[GGA-PBE] Pt₂GeSi (space group Pmn2₁): density of electronic states g(E) within roughly 0.2 eV on either side of the Fermi level = 0.251 states/eV per atom
[rigid-ion Morse (force field)] MgZn₃Ge₄O₁₂ (space group C2): V/N = 13 A^3/atom
[LAK] Ti₂CN (space group I4₁/amd), P-for-N substitution, substituted fraction x = 1/8 (remark: doubtful: it includes the strain energy of another functional's geometry): energy of substitution = 3.8 eV
[GGA-PBEsol] A15 Nb3Ga (space group Pm-3n), Cd substituting for Ga, 12.5% Cd: density of electronic states g(E) within roughly 0.4 eV on either side of the Fermi level = 1.230 states/eV per atom
[MACE-MPA-0 (machine-learned potential)] Pt₃Cu (space group Pmmm): V/N = 15 A^3/atom
[GGA-PBEsol] Zr₃Ti₂Si₃ (space group P6₃/mcm), Hf-for-Ti substitution, substituted fraction x = 1/8: energy of substitution = 0.3 eV
[GGA-PBEsol] MoCo₂B₄ (space group Immm), (001) surface plane, 12.4 Å thick (remark: doubtful: it includes the strain energy of another functional's geometry): E_surf = 2.7 J m⁻²
[LDA] MnP-type PdSi (space group Pnma), (001) surface, 12.2 Å film: density of electronic states g(E) within roughly 0.2 eV on either side of the Fermi level = 0.406 states/eV per atom
[vdW-DF-C09] InSbSe3 (space group C2/m): V/N = 26 A^3/atom
[HSE03] zinc-blende TiC (space group F-43m): calculated largest energy gap near the Fermi level = 0.922 eV, calculated occupied-unoccupied gap = 0.922 eV
[GGA-PBEsol] NiAs-type MnTe, (11-20) surface plane, 4.2 Å thick (remark: not the ground state): density of electronic states g(E) within roughly 0.4 eV on either side of the Fermi level = 0.717 states/eV per atom, spin polarization near EF = 6.86 %, largest on-site spin moment = 4.024 Bohr magnetons
[GGA-PBEsol] khatyrkite (Al₂Cu), (101) surface plane, 9.5 Å thick: WF = 4.4 eV